Simulation summary

Calculations on Al1 Cu1 (Cmcm, no. 63) with r2SCAN yield a formation energy of -0.18 eV/atom. Experiment gives Al1 Cu1 (C2/m) a formation enthalpy of -9.8 kcal/mol (298 K). With GLLB-SC, we obtain for CsLiTeBr4Cl2 (C2) (at 4 GPa) a theoretical band gap of 3.73 eV. Calculations on VMnAl2 (P4/mmm) (+1.5% biaxial strain in the (001) plane) with r2SCAN yield a net magnetic moment of 0.83 μB/atom. Calculations on orpiment (arsenic trisulfide) (P2₁/c, no. 14) with r²SCAN+D3(BJ) yield a shortest distance from S to its first shell of neighbours of 2.250 Å and a longest distance from S to its first shell of neighbours of 2.295 Å.